First-principles data

Formula & Space group & System & Theory & Strain energy per atom [meV per atom] & Mean in-plane stress (negative in compression) [GPa] \\
\hline
W$_{6}$Mo$_{3}$Cr$_{3}$C$_{7}$N$_{5}$ & #1 & +1% biaxial (001) strain at constant perpendicular cell length & MACE-MPA-0 (machine-learned potential) & 4.864 & 7.734 \\